{"compound": "(100)-oriented LiBiS2 surface", "space_group": "Fd-3m", "method": "r2SCAN", "E_surf [J m-2]": 0.31}